Relaxed structures from a DFT study of interstitial In near the interface of amorphous Al2O3 on amorphous InGaZn4O7

They can include metastable forms and reference structures, such as a clean host or a free molecule. Learned potentials proposed many of the starting structures, and made any amorphous part.

A periodic cell (Al52Ga11In12O155Zn44, net moment 1 μB), relaxed in r2SCAN:
274
Lattice="11 0 0 0 11 0 0 0 25.5228" pbc="T T T"
Al 3.614 1.36 0.08
Zn 3.52 4.401 0.118
O 5.462 3.909 0.227
O 8.554 7.771 0.185
Zn 0.559 1.349 0.289
Al 10.672 4.598 0.375
Zn 2.193 7.001 0.413
Zn 5.066 8.619 0.4
Zn 10.489 7.904 0.518
Ga 6.612 0.482 0.587
O 6.961 9.711 0.605
In 7.542 5.805 0.709
O 3.184 8.851 0.792
O 5.984 7.195 1.435
Zn 8.613 2.276 1.541
O 2.959 5.63 1.462
O 3.942 1.865 1.731
O 10.428 1.551 1.884
O 7.736 3.962 2.087
O 0.857 7.608 2.093
O 6.839 1.367 2.17
O 10.846 4.483 2.155
In 7.729 8.439 2.158
In 5.67 3.198 2.334
Zn 4.45 6.514 2.417
O 8.644 6.568 2.543
Zn 1.341 5.698 2.633
Zn 2.361 8.902 2.669
Zn 10.732 10.883 2.85
O 9.538 9.345 2.979
O 1.678 10.682 3.027
Ga 3.045 0.953 3.095
Zn 0.337 2.786 3.205
O 4.849 4.881 3.365
Zn 10.508 7.697 3.574
O 3.792 7.915 3.637
In 8.93 4.814 3.659
O 6.955 9.584 3.685
O 2.159 2.436 3.831
O 4.413 10.968 3.824
Zn 6.321 0.612 3.894
O 5.448 2.496 4.441
O 1.939 5.475 4.483
Zn 5.24 8.987 4.466
Ga 8.658 10.014 4.638
O 10.184 3.361 4.726
In 3.408 3.849 4.74
O 10.294 0.155 4.822
Zn 5.731 5.782 4.861
O 0.952 8.392 4.854
O 9.944 6.331 5.03
Zn 2.618 7.292 5.105
O 7.557 5.03 5.291
Zn 1.033 10.335 5.292
O 7.681 0.445 5.375
O 6.37 7.416 5.579
Zn 4.351 0.617 5.687
In 0.359 4.828 5.785
Zn 9.454 1.605 5.903
Ga 8.144 6.874 5.926
O 8.935 8.664 5.864
O 4.668 4.688 6.131
O 2.5 0.297 6.165
In 6.471 3.273 6.198
O 5.038 9.795 6.237
In 10.789 7.976 6.621
O 1.885 3.602 6.663
O 3.309 7.73 6.844
Zn 6.659 10.806 6.927
Zn 1.55 1.681 7.001
O 5.456 1.48 7.078
O 8.231 2.494 7.142
Zn 5.398 8.16 7.249
O 0.609 6.195 7.447
O 0.848 9.552 7.417
Zn 2.947 9.64 7.353
O 10.747 1.504 7.587
O 8.743 6.862 7.748
Zn 4.705 5.128 8.009
O 6.268 4.039 8.247
Zn 2.386 6.815 8.232
O 6.778 9.607 8.43
Zn 9.731 2.892 8.516
Ga 2.007 3.854 8.523
Zn 4.263 1.201 8.573
O 5.618 6.769 8.552
Zn 0.091 10.858 8.614
Zn 7.018 2.327 8.765
Zn 7.322 5.631 8.844
O 2.613 2.151 8.923
Zn 10.266 5.733 8.923
O 3.894 10.319 8.938
In 8.383 8.504 9.133
O 3.141 5.136 9.164
O 8.82 4.482 9.342
O 0.426 4.016 9.413
O 9.558 10.143 9.68
O 5.716 1.392 9.939
O 2.403 7.737 9.869
O 8.594 2.044 10.057
Zn 5.725 10.233 10.064
O 10.455 7.161 10.234
O 1.196 10.979 10.245
O 7.547 7.094 10.432
Zn 5.546 7.305 10.396
In 2.873 9.625 10.679
Ga 8.593 0.375 10.801
In 2.169 1.709 10.97
Ga 1.096 7.274 11.036
Ga 8.452 3.687 11.075
Zn 3.488 5.124 11.198
O 6.634 3.906 11.348
O 4.789 8.861 11.264
O 7.206 10.368 11.339
Ga 5.452 2.475 11.374
Zn 0.429 4.41 11.354
Zn 10.82 9.997 11.375
O 3.761 3.207 11.623
Zn 9.009 6.951 11.706
O 3.477 0.326 11.841
O 9.628 4.951 11.824
O 4.952 6.147 11.938
O 1.713 5.784 12.044
O 1.202 8.816 12.039
O 9.801 0.416 12.183
O 0.759 2.676 12.163
Zn 6.495 5.323 12.733
O 9.404 8.626 12.659
O 8.477 2.645 12.86
Zn 4.734 7.839 12.966
Zn 7.757 9.568 12.991
O 5.662 1.61 13.119
Ga 10.204 1.987 13.104
Al 4.138 0.54 13.427
O 8.008 6.218 13.613
Zn 0.026 8.583 13.665
Zn 9.681 5.294 13.759
Zn 4.3 3.303 13.899
O 3.014 7.537 13.87
Al 2.004 6.083 13.97
Ga 7.12 2.441 14.065
Zn 1.606 2.684 14.107
O 6.322 8.277 14.126
O 2.743 4.459 14.204
O 0.23 6.669 14.225
O 3.238 1.676 14.336
O 10.534 3.737 14.349
O 6.188 4.081 14.3
O 4.23 9.98 14.331
O 0.216 1.26 14.409
O 7.223 10.579 14.593
O 1.24 9.615 14.834
Al 2.863 8.92 14.93
Al 7.581 7.294 14.958
Al 5.79 9.721 15.231
Al 0.371 10.995 15.527
O 7.786 1.869 15.721
O 9.036 7.825 15.835
Al 8.13 0.164 15.94
Al 5.895 4.757 16.016
O 4.392 5.735 15.991
O 1.851 6.026 15.986
Al 0.204 6.697 16.043
O 9.722 10.423 15.955
O 4.596 3.273 16.118
Al 10.76 3.776 16.055
Al 3.001 4.459 16.088
O 1.507 3.278 16.192
O 6.919 6.333 16.279
O 5.34 0.143 16.513
O 10.094 5.413 16.57
O 3.184 8.416 16.589
O 6.33 8.879 16.711
Al 9.736 8.954 16.944
O 0.915 0.528 17.035
Al 4.824 1.768 16.996
O 7.376 4.115 16.965
O 0.328 8.179 17.063
O 9.854 2.84 17.177
Al 1.65 1.998 17.419
Al 8.471 5.411 17.45
Al 3.5 6.528 17.365
Al 7.948 2.506 17.456
O 7.737 0.025 17.704
Al 6.428 7.477 17.83
Al 1.911 8.643 17.816
O 3.294 1.519 17.876
O 3.103 4.745 17.889
Al 6.068 10.242 17.952
O 6.125 2.289 18.161
O 4.989 6.644 18.443
O 7.778 6.596 18.604
O 2.387 7.183 18.621
O 9.443 9.38 18.65
O 1.116 2.963 18.796
O 2.174 10.03 18.828
O 8.84 1.883 19.038
Al 10.291 3.079 18.976
O 9.174 4.549 19.055
O 6.069 8.853 19.12
Al 8.947 0.087 19.204
Al 3.27 0.352 19.217
O 5.017 0.08 19.289
Al 2.45 4.2 19.394
Al 5.518 3.107 19.587
O 6.325 4.657 19.948
O 3.785 3.09 20.057
O 1.115 5.248 20.081
Al 8.223 5.651 20.128
Al 5.147 5.957 20.067
Al 9.993 8.475 20.054
O 10.635 0.196 20.218
O 0.719 8.399 20.183
Al 2.026 6.944 20.342
Al 1.157 10.126 20.404
O 9.412 6.936 20.488
O 7.724 10.948 20.549
O 3.539 5.593 20.637
Al 5.056 8.645 20.576
Al 6.009 0.34 20.793
O 2.398 0.425 20.784
O 10.671 2.889 20.86
O 5.75 2.064 21.035
In 8.122 2.845 21.019
O 3.315 8.348 20.983
O 5.849 7.149 21.192
Al 0.592 4.29 21.442
O 9.39 9.172 21.578
Al 10.84 1.29 21.704
O 5.318 9.991 21.675
Al 4.093 2.682 21.843
O 2.23 3.716 22.08
O 8.288 5.594 22.052
O 1.827 6.637 22.144
Al 9.001 7.332 22.192
Al 8.346 10.482 22.226
O 0.825 10.182 22.353
Al 3.28 5.343 22.532
Al 2.347 0.323 22.604
O 9.267 1.115 22.555
O 3.946 1.158 22.754
O 4.71 4.088 22.804
Al 2.979 8.065 22.763
O 10.744 4.79 22.925
O 6.849 0.358 23.035
O 1.094 1.632 22.979
O 7.606 7.947 23.038
Al 5.967 7.204 23.106
O 4.205 6.824 23.17
O 10.429 7.526 23.25
Al 8.899 4.616 23.381
Al 10.597 9.327 23.446
Al 5.071 10.588 23.406
O 3.216 9.859 23.468
O 7.514 3.331 23.599
Al 7.955 1.601 23.717
Al 0.802 6.372 23.662
Al 1.646 3.265 23.831
O 8.939 9.951 23.887
Al 5.974 4.205 24.071
O 2.248 5.091 24.091
O 5.717 8.881 24.101
O 6.517 5.862 24.226
O 1.925 7.88 24.224
Al 7.678 8.892 24.589
O 3.041 2.753 24.781
Al 2.106 9.58 25.038
O 5.046 0.44 25.092
O 0.391 3.171 25.14
O 9.073 4.778 25.143
O 0.284 9.54 25.121
O 8.087 1.366 25.407
O 0.322 6.163 25.419
O 2.167 0.337 25.494

A periodic cell (Al52Ga11In12O155Zn44, charge +3), relaxed in r2SCAN:
274
Lattice="11 0 0 0 11 0 0 0 25.5228" pbc="T T T"
Al 3.632 1.369 0.072
O 5.607 3.918 0.145
Zn 3.629 4.402 0.079
O 8.565 7.752 0.153
Zn 0.594 1.35 0.357
Zn 2.226 7.02 0.439
Zn 5.077 8.621 0.38
Al 10.71 4.597 0.451
Zn 10.507 7.9 0.5
Ga 6.6 0.486 0.58
O 6.98 9.72 0.591
In 7.53 5.776 0.722
O 3.2 8.864 0.782
O 3.002 5.606 1.432
O 5.99 7.182 1.394
Zn 8.615 2.273 1.542
O 3.967 1.903 1.712
O 10.417 1.561 1.91
O 7.754 3.945 2.133
O 0.889 7.609 2.087
In 7.746 8.431 2.137
O 6.851 1.353 2.164
O 10.866 4.504 2.222
In 5.702 3.191 2.346
Zn 4.466 6.518 2.41
O 8.631 6.552 2.521
Zn 1.395 5.705 2.635
Zn 2.383 8.928 2.674
Zn 10.74 10.877 2.86
O 9.55 9.336 2.963
O 1.687 10.71 2.979
Ga 3.058 0.971 3.077
Zn 0.34 2.787 3.243
O 4.88 4.883 3.349
Zn 10.541 7.711 3.577
O 3.801 7.911 3.628
In 8.95 4.832 3.684
O 6.96 9.565 3.664
O 2.179 2.456 3.816
O 4.415 10.974 3.799
Zn 6.323 0.592 3.884
O 5.449 2.496 4.438
O 1.967 5.481 4.485
Zn 5.258 8.967 4.464
Ga 8.653 10.002 4.623
In 3.427 3.857 4.724
O 10.287 0.153 4.818
O 10.204 3.377 4.763
Zn 5.748 5.776 4.863
O 0.967 8.394 4.851
O 9.976 6.325 5.024
Zn 2.638 7.303 5.112
O 7.574 5.041 5.314
Zn 1.012 10.334 5.326
O 7.673 0.427 5.363
O 6.366 7.415 5.584
Zn 4.352 0.616 5.665
In 0.382 4.854 5.789
O 8.945 8.638 5.824
Zn 9.446 1.594 5.912
Ga 8.134 6.878 5.959
O 2.496 0.322 6.142
O 4.67 4.684 6.12
In 6.465 3.262 6.207
O 5.007 9.781 6.221
In 10.779 7.966 6.619
O 1.875 3.63 6.669
O 3.3 7.712 6.864
Zn 6.647 10.791 6.913
Zn 1.57 1.703 7.005
O 5.447 1.464 7.066
O 8.219 2.477 7.144
Zn 5.417 8.159 7.263
Zn 2.978 9.643 7.293
O 0.852 9.553 7.37
O 0.57 6.195 7.479
O 10.755 1.53 7.566
O 8.751 6.887 7.773
Zn 4.686 5.126 8.002
O 6.24 4.018 8.242
Zn 2.357 6.844 8.262
O 6.778 9.554 8.381
Zn 9.726 2.895 8.515
Ga 1.994 3.877 8.532
Zn 0.094 10.866 8.544
Zn 4.255 1.209 8.567
O 5.615 6.749 8.552
Zn 7.006 2.324 8.778
O 2.611 2.171 8.913
Zn 7.296 5.603 8.87
O 3.888 10.313 8.899
Zn 10.216 5.757 8.988
O 3.121 5.171 9.159
In 8.352 8.486 9.227
O 8.794 4.457 9.349
O 0.408 4.038 9.412
O 9.602 10.126 9.628
O 5.719 1.341 9.939
O 2.202 7.781 9.887
O 8.611 2.007 10.049
Zn 5.689 10.188 10.001
O 1.222 0.004 10.178
O 10.283 7.171 10.369
Zn 5.515 7.26 10.405
O 7.498 7.047 10.473
In 2.863 9.612 10.622
Ga 8.582 0.32 10.71
In 2.172 1.724 10.978
Ga 8.433 3.635 11.089
Ga 0.964 7.273 11.107
Zn 3.436 5.121 11.198
O 4.741 8.831 11.22
O 7.273 10.17 11.169
O 6.607 3.847 11.3
Zn 10.914 10.135 11.308
Ga 5.414 2.431 11.371
Zn 0.416 4.34 11.369
O 3.724 3.194 11.584
O 3.435 0.28 11.807
O 9.624 4.863 11.835
Zn 8.866 6.882 11.835
O 4.899 6.127 11.945
O 1.655 5.769 12.039
O 0.645 2.567 12.139
O 0.971 8.802 12.124
O 9.65 0.227 12.232
Zn 6.406 5.223 12.704
O 8.425 2.547 12.854
Zn 4.718 7.843 12.965
Zn 7.698 9.766 12.972
O 5.6 1.545 13.093
Ga 10.121 1.849 13.102
Al 4.054 0.52 13.409
O 8.98 8.346 13.377
O 7.959 6.027 13.568
Zn 10.878 8.554 13.746
Zn 9.689 5.174 13.76
O 2.977 7.535 13.843
Zn 4.215 3.265 13.912
Al 1.984 6.069 13.969
O 6.293 8.399 14.041
Ga 7.066 2.339 14.079
O 3.105 1.668 14.238
Zn 1.466 2.667 14.151
O 2.646 4.425 14.218
O 6.122 3.992 14.252
O 0.218 6.61 14.284
O 0.119 1.161 14.424
O 10.496 3.642 14.439
O 4.177 10.002 14.36
Al 7.732 7.46 14.62
O 7.175 10.738 14.596
Al 2.831 8.903 14.929
O 1.191 9.564 14.881
Al 5.773 9.783 15.213
Al 0.313 10.931 15.578
O 7.826 1.923 15.758
Al 5.894 4.828 15.891
Al 8.117 0.196 15.997
O 4.353 5.695 15.959
O 6.825 6.486 15.981
O 9.009 7.565 16.041
O 9.649 10.292 15.955
O 4.519 3.241 16.054
Al 2.979 4.402 16.103
O 1.895 6.015 16.059
Al 0.258 6.649 16.105
Al 10.714 3.744 16.15
O 1.455 3.249 16.279
O 5.326 0.202 16.549
O 10.132 5.381 16.643
O 3.201 8.392 16.579
O 6.415 8.991 16.678
O 7.463 4.325 16.816
Al 8.361 5.902 16.845
Al 4.816 1.825 17.02
Al 9.719 8.868 17
O 0.821 0.528 17.085
O 0.342 8.156 17.103
O 9.81 2.859 17.338
Al 3.468 6.483 17.333
Al 7.937 2.713 17.413
Al 1.625 1.964 17.494
Al 6.355 7.544 17.721
O 7.748 0.074 17.755
Al 1.953 8.636 17.816
O 3.29 1.539 17.914
O 3.123 4.685 17.919
Al 6.079 10.317 17.965
O 6.165 2.475 18.081
O 5.015 6.581 18.372
O 7.784 6.618 18.386
O 2.413 7.168 18.634
O 9.439 9.37 18.669
O 2.263 10.028 18.827
O 1.126 2.897 18.934
O 5.914 8.871 19.036
Al 10.298 2.992 19.096
Al 8.935 0.071 19.219
O 8.797 1.874 19.241
O 5.108 0.244 19.349
Al 3.341 0.379 19.252
Al 2.51 4.178 19.445
Al 5.653 3.13 19.617
O 9.118 4.309 19.605
Al 8.152 5.724 19.92
O 6.44 4.719 19.991
Al 5.17 5.969 20.021
O 3.943 3.03 20.134
O 1.133 5.218 20.119
Al 10.009 8.512 20.079
O 10.662 0.176 20.177
O 0.737 8.396 20.199
Al 2.032 6.944 20.344
Al 1.189 10.138 20.341
O 9.238 7.03 20.422
O 7.741 10.734 20.541
O 3.58 5.551 20.624
Al 5.036 8.663 20.557
O 2.394 0.444 20.779
Al 6.116 0.376 20.87
O 6.338 2.155 20.93
O 10.609 2.823 21.032
O 3.314 8.34 20.989
In 8.3 2.928 21.052
O 5.871 7.167 21.144
Al 0.6 4.248 21.463
O 9.537 9.168 21.667
O 5.305 9.997 21.652
Al 10.898 1.137 21.768
Al 3.901 2.788 21.927
O 2.272 3.701 22.073
O 8.45 5.495 22.071
O 1.874 6.626 22.151
Al 9.028 7.254 22.179
Al 8.329 10.376 22.201
O 0.777 10.315 22.346
O 9.193 1.133 22.415
Al 3.327 5.392 22.534
Al 2.389 0.353 22.591
O 4.036 1.181 22.628
O 4.765 4.109 22.772
Al 3.012 8.074 22.766
O 6.829 0.348 22.959
O 1.141 1.661 23.026
O 10.864 4.722 23.014
O 7.648 7.992 22.966
Al 6.015 7.221 23.058
O 4.258 6.846 23.162
O 10.455 7.467 23.246
O 7.705 3.288 23.282
Al 10.576 9.31 23.39
Al 5.085 10.571 23.382
Al 9.046 4.655 23.47
O 3.215 9.892 23.451
Al 7.978 1.523 23.673
Al 0.866 6.368 23.689
Al 1.647 3.294 23.883
O 8.924 10.009 23.895
Al 6.077 4.21 23.969
O 2.315 5.094 24.089
O 6.635 5.853 24.131
O 5.755 8.877 24.081
O 1.964 7.88 24.224
Al 7.692 8.892 24.583
O 3.125 2.755 24.709
Al 2.104 9.593 25.036
O 5.048 0.436 25.058
O 0.284 9.524 25.071
O 0.47 3.182 25.243
O 9.088 4.694 25.221
O 8.009 1.462 25.369
O 0.347 6.148 25.433
O 2.183 0.349 25.508

A periodic cell (Al52Ga11In12O155Zn44, charge +2, net moment 1 μB), relaxed in r2SCAN:
274
Lattice="11 0 0 0 11 0 0 0 25.5228" pbc="T T T"
Al 3.632 1.366 0.062
O 5.603 3.917 0.126
Zn 3.631 4.396 0.085
O 8.563 7.748 0.145
Zn 0.592 1.346 0.365
Al 10.703 4.591 0.441
Zn 5.074 8.618 0.389
Zn 2.214 7.023 0.452
Zn 10.499 7.893 0.514
Ga 6.594 0.484 0.581
O 6.981 9.719 0.59
In 7.522 5.76 0.729
O 3.197 8.868 0.778
O 3 5.602 1.427
O 5.986 7.179 1.389
Zn 8.609 2.269 1.551
O 3.964 1.899 1.7
O 10.409 1.55 1.899
O 7.737 3.942 2.122
O 0.89 7.602 2.076
In 7.745 8.423 2.143
O 6.847 1.349 2.164
O 10.863 4.495 2.209
In 5.691 3.184 2.361
Zn 4.466 6.509 2.415
O 8.631 6.542 2.508
Zn 1.393 5.686 2.64
Zn 2.383 8.923 2.685
Zn 10.737 10.872 2.862
O 9.553 9.322 2.972
O 1.687 10.708 2.957
Ga 3.058 0.968 3.075
Zn 0.334 2.779 3.242
O 4.873 4.875 3.358
Zn 10.55 7.699 3.573
O 3.804 7.907 3.626
In 8.941 4.822 3.68
O 6.968 9.56 3.672
O 2.175 2.45 3.809
O 4.422 10.963 3.782
Zn 6.337 0.578 3.882
O 5.437 2.476 4.454
O 1.955 5.483 4.493
Zn 5.252 8.975 4.462
Ga 8.666 9.994 4.639
In 3.412 3.855 4.744
O 10.296 0.146 4.82
O 10.191 3.365 4.756
O 0.985 8.405 4.835
Zn 5.746 5.782 4.865
O 9.961 6.341 5.021
Zn 2.644 7.293 5.115
O 7.569 5.036 5.311
Zn 1.035 10.348 5.316
O 7.683 0.427 5.366
Zn 4.374 0.654 5.644
O 6.375 7.422 5.582
In 0.364 4.85 5.801
Zn 9.45 1.608 5.897
O 8.946 8.654 5.875
Ga 8.144 6.876 5.956
O 2.519 0.342 6.127
O 4.679 4.689 6.126
In 6.47 3.271 6.209
O 5.002 9.795 6.221
In 10.808 7.985 6.604
O 1.891 3.636 6.672
O 3.313 7.713 6.865
Zn 6.651 10.792 6.912
Zn 1.57 1.713 6.983
O 5.467 1.468 7.081
O 8.223 2.48 7.15
Zn 5.422 8.155 7.253
Zn 3.011 9.659 7.27
O 0.886 9.568 7.363
O 0.569 6.214 7.488
O 10.761 1.535 7.562
O 8.715 6.846 7.781
Zn 4.685 5.128 8.004
O 6.237 4.015 8.258
Zn 2.36 6.851 8.262
O 6.774 9.556 8.384
Zn 9.725 2.904 8.504
Ga 1.997 3.879 8.534
Zn 0.1 10.87 8.529
Zn 4.255 1.216 8.562
O 5.611 6.753 8.558
Zn 7.003 2.311 8.769
O 2.617 2.177 8.93
Zn 7.297 5.6 8.856
O 3.894 10.32 8.903
Zn 10.216 5.758 8.976
O 3.122 5.173 9.171
In 8.351 8.468 9.192
O 0.412 4.039 9.418
O 8.796 4.457 9.362
O 9.598 10.115 9.614
O 5.716 1.344 9.946
O 2.213 7.776 9.898
Zn 5.687 10.188 9.997
O 8.617 2.004 10.053
O 1.217 0 10.178
O 10.287 7.165 10.375
Zn 5.517 7.265 10.406
O 7.497 7.061 10.483
In 2.864 9.616 10.615
Ga 8.577 0.31 10.692
In 2.168 1.723 10.976
Ga 8.436 3.634 11.085
Ga 0.968 7.264 11.107
Zn 3.441 5.121 11.191
O 4.737 8.833 11.227
O 7.254 10.195 11.184
O 6.614 3.838 11.323
Zn 10.901 10.094 11.268
Ga 5.416 2.428 11.377
Zn 0.41 4.339 11.367
O 3.731 3.197 11.617
O 3.424 0.281 11.819
O 9.622 4.863 11.846
Zn 8.868 6.882 11.832
O 4.899 6.128 11.952
O 0.637 2.559 12.142
O 1.655 5.765 12.052
O 0.964 8.792 12.128
O 9.649 0.193 12.219
Zn 6.409 5.227 12.705
O 8.439 2.54 12.869
Zn 4.715 7.844 12.963
Zn 7.705 9.77 12.97
O 5.594 1.547 13.109
Ga 10.121 1.805 13.07
Al 4.042 0.528 13.418
O 8.976 8.348 13.393
O 7.958 6.029 13.58
Zn 10.876 8.556 13.746
Zn 9.681 5.171 13.765
Zn 4.206 3.27 13.892
O 2.977 7.537 13.851
Al 1.982 6.072 13.96
O 6.288 8.398 14.048
Ga 7.068 2.343 14.081
Zn 1.447 2.685 14.15
O 3.087 1.675 14.246
O 2.646 4.434 14.23
O 6.125 3.995 14.256
O 0.225 6.623 14.3
O 0.092 1.176 14.437
O 4.174 10.01 14.368
O 10.534 3.682 14.459
Al 7.731 7.465 14.626
O 7.178 10.735 14.602
Al 2.829 8.909 14.93
O 1.192 9.577 14.879
Al 5.772 9.783 15.212
Al 0.311 10.939 15.578
O 7.822 1.924 15.767
Al 5.897 4.829 15.892
Al 8.116 0.198 16
O 4.357 5.695 15.965
O 6.825 6.489 15.995
O 9.65 10.298 15.96
O 4.523 3.242 16.054
Al 2.985 4.401 16.106
O 1.901 6.016 16.082
Al 0.268 6.653 16.116
O 9.002 7.571 16.054
Al 10.728 3.764 16.167
O 1.464 3.254 16.293
O 5.327 0.205 16.553
O 3.2 8.399 16.58
O 10.139 5.396 16.674
O 6.404 8.991 16.682
O 7.469 4.329 16.819
Al 8.364 5.909 16.86
Al 4.819 1.828 17.02
Al 9.722 8.873 17.001
O 0.825 0.53 17.087
O 0.346 8.165 17.105
O 9.816 2.867 17.341
Al 3.463 6.482 17.333
Al 7.941 2.719 17.416
Al 1.63 1.964 17.498
Al 6.354 7.542 17.723
O 7.747 0.067 17.758
Al 1.956 8.641 17.819
O 3.294 1.539 17.916
O 3.132 4.681 17.926
Al 6.077 10.316 17.967
O 6.168 2.476 18.082
O 5.009 6.586 18.375
O 7.776 6.615 18.403
O 2.412 7.171 18.633
O 9.441 9.373 18.669
O 2.267 10.032 18.829
O 1.128 2.893 18.939
O 5.915 8.871 19.038
Al 10.3 2.991 19.099
Al 8.933 0.069 19.219
O 8.798 1.871 19.234
Al 3.344 0.383 19.258
O 5.11 0.243 19.354
Al 2.513 4.178 19.451
Al 5.651 3.126 19.619
O 9.113 4.306 19.607
Al 8.154 5.723 19.943
O 6.434 4.714 19.991
Al 5.169 5.965 20.019
O 3.941 3.022 20.134
O 1.13 5.219 20.113
Al 10.017 8.516 20.076
O 10.664 0.177 20.175
O 0.743 8.401 20.196
Al 2.032 6.944 20.342
Al 1.192 10.142 20.344
O 9.257 7.03 20.415
O 7.74 10.732 20.541
O 3.576 5.548 20.619
Al 5.035 8.658 20.556
O 2.395 0.444 20.782
Al 6.116 0.373 20.88
O 6.338 2.15 20.927
O 10.607 2.821 21.029
O 3.315 8.335 20.986
In 8.3 2.918 21.051
O 5.871 7.163 21.139
Al 0.594 4.252 21.459
O 9.538 9.17 21.66
O 5.306 9.989 21.652
Al 10.898 1.136 21.768
Al 3.894 2.784 21.928
O 8.434 5.509 22.047
O 2.267 3.7 22.063
O 1.873 6.626 22.146
Al 9.03 7.267 22.17
Al 8.326 10.369 22.202
O 0.775 10.315 22.345
O 9.191 1.13 22.412
Al 3.324 5.39 22.532
Al 2.388 0.351 22.598
O 4.038 1.177 22.622
O 4.761 4.109 22.758
Al 3.011 8.071 22.766
O 6.827 0.347 22.949
O 1.143 1.663 23.015
O 10.845 4.737 22.996
O 7.646 8.006 22.953
Al 6.017 7.221 23.054
O 4.259 6.842 23.154
O 10.454 7.471 23.237
O 7.704 3.289 23.262
Al 10.577 9.31 23.397
O 3.216 9.884 23.442
Al 5.084 10.559 23.384
Al 9.027 4.672 23.457
Al 7.974 1.525 23.67
Al 0.862 6.367 23.688
Al 1.65 3.29 23.881
O 8.924 10.009 23.893
Al 6.071 4.212 23.958
O 2.308 5.088 24.078
O 6.646 5.85 24.107
O 5.753 8.871 24.081
O 1.964 7.875 24.222
Al 7.692 8.89 24.587
O 3.132 2.754 24.693
O 5.046 0.429 25.05
Al 2.101 9.588 25.036
O 0.284 9.517 25.07
O 0.467 3.179 25.229
O 9.083 4.694 25.205
O 7.997 1.466 25.363
O 0.34 6.144 25.423
O 2.18 0.352 25.471
